Formula; System; Theory; Remark; Binding energy of occupied level 8 (counted from the highest, with levels of like energy grouped) [eV]; Binding energy of occupied level 9 (counted from the highest, with levels of like energy grouped) [eV]; Binding energy of occupied level 10 (counted from the highest, with levels of like energy grouped) [eV]; Binding energy of occupied level 11 (counted from the highest, with levels of like energy grouped) [eV]; Binding energy of occupied level 12 (counted from the highest, with levels of like energy grouped) [eV]; Binding energy of occupied level 13 (counted from the highest, with levels of like energy grouped) [eV]
gaseous AlCl(NMe2)2; name: chlorobis(dimethylamido)aluminium; G0W0@ωB97X-D3(BJ)//ωB97X-D3(BJ); not checked against measurements; 13.8; 13.9; 15.2; 15.5; 15.9; 16.6